Calculated properties

At the r²SCAN level, a neutral C vacancy (site 3 of 4) in Hf6NbC7 (space group R-3m) (42-atom cell) shows a density of states N(E) averaged over approximately EF ± 0.4 eV of 0.188 states/eV per atom.
According to PET-OMat-S (machine-learned potential), intermetallic IrNi6Cu2Ag3 (space group Immm, #71) has a formation energy from the elements of 0.21 eV per atom.
At the PBEsol level, intermetallic TaPt (space group P4/nmm, #129) shows a single-crystal elastic constant C13 of 190.9 GPa, a single-crystal elastic constant C33 of 371.0 GPa, a single-crystal elastic constant C44 of 135.0 GPa and a VRH Poisson's ratio of 0.343.
According to r²SCAN, the Ta_Y defect (11-fold site) in Y6NiSb2 (yttrium nickel antimonide) (space group P-62m, #189) (1 out of 18) (remark: doubtful) has a ΔE_sub of 2.61 eV.